DFT-HSE06 gives a Si dangling bond (backed by three N) with added SH near the interface of Si3N4 on the polar faces of GaN (1.0 Å into the amorphous Si3N4 from interface 2, the N face, (000-1), of GaN against Si3N4) (remark: one site in one model) an integrated spin density in charge state +1 of 1 μB and a Hirshfeld spin population of the most spin-polarized atom, N, charge state +1 of 0.48 μB.
one-shot HSE06 on r2SCAN+rVV10 orbitals and geometries gives a free-standing (100) slab of antipolar orthorhombic (Pbca) Hf₀.₅Zr₀.₅O₂ with 6 cation layers (hkl for a 10.0 × 5.2 × 5.1 Å cell, Hf/Zr planes alternating, +1 O (peroxide) per face per 27 Å²) (remark: not checked against measurements; the k-mesh can miss a band edge) an EA (bulk band edge, mean of both faces) of 2.88 eV.
DFT-r2SCAN predicts that Al substituting for Zn at a c-type threading screw dislocation (TSD) in zinc oxide (space group #186) (screw dislocation, b = [0001], line parallel to b, lowest-energy core configuration found, 1 defect per 10.4 Å of dislocation length) has a nearest-neighbor distance of Al in bulk, q = +1 of 1.79 Å and a Lowdin charge of Al, bulk defect in charge state +1 of 1.10 e.
DFT-PBEsol gives a single B adatom on the Rh(111) surface (remark: the same calculation in r2SCAN+rVV10 missed its lab check on barriers) an adatom migration barrier for hopping in the most favourable direction of 0.509 eV.
r2SCAN molecular dynamics gives the O recoil in IGZO (layered, Ga/Zn ordering, b < a < c, PKA with 2 Ga and 2 Zn nearest neighbours, 182 atoms at 0 K, fired in the [0.73 1 0.09] direction, 38° from the closest bond, track passing 0.5 Å from the O atom 3.2 Å ahead) a highest kinetic energy reached by any atom except the primary knock-on atom after a recoil of 11.9 eV of 1.4 eV, a highest kinetic energy reached by any atom except the primary knock-on atom after a recoil of 14.3 eV of 1.5 eV and a highest kinetic energy reached by any atom except the primary knock-on atom after a recoil of 17.2 eV of 1.8 eV.
DD-PBE0 on HSE06 geometries gives Ag in an interstitial position (Agᵢ) in beta-silicon nitride (space group #176) (charge 0, spin 1/2, about C3h symmetry, nucleus: Ag with 9 N at 2.53 to 2.86 Å and 3 Si at 2.71 Å, part of the defect and with the most spin) (remark: transition-metal guests' couplings missed their lab check; the orbital term is left out, and may be large) an anisotropic ¹⁰⁷Ag hyperfine constant b (A∥ = a + 2b) of -1.61 MHz.
harmonic transition-state theory on optB88-vdW//rev-vdW-DF2 predicts that MoO₂Br₂* dissociation to MoO₂Br* + Br* on CO/Mo(110) with 10.7 CO species/nm² (1.12 nm² surface supercell) (remark: the same calculation in rev-vdW-DF2 missed its lab check on clean surfaces' barriers; the saddle has no imaginary mode on a rigid slab; any barrier to entering the layer is left out; may be too fast, as any rise to the separated fragments isn't counted) has a log₁₀ of the reaction probability per gas-surface collision at 300 °C, without blocking by the layer of -2.6.
DFT-r2SCAN gives Ni interstitial in a-TiSi₂O₆ (charge state +2, averaged over the lowest-energy site in each cell) (remark: this method missed its lab check; a learned potential made the glass) a distance from Ni to its nearest neighbor of 1.92 Å.